Calculated properties

| Compound | Space group | System | Theory | Result |
|---|---|---|---|---|
| CuScSe₂ | #122 | - | PBEsol | modulus of rigidity (Hill average) 8.65 GPa; aggregate Young's modulus Y (VRH) 24.87 GPa; elastic stiffness constant C11 74.87 GPa; elastic stiffness constant C12 57.78 GPa; elastic stiffness constant C13 62.72 GPa |
| HfZrO4 | P21/m | - | r²SCAN | compression modulus 172 GPa |
| ZrSSe | #156 | +3% biaxial strain parallel to (0001) | r2SCAN+rVV10 | V/N 25.3 Å^3/atom |
| ordered Ga₀.₅Al₀.₅BN₂ | #160 | -0.5% biaxial strain parallel to (0001) | DSH | calculated minimum direct band gap 5.711 eV |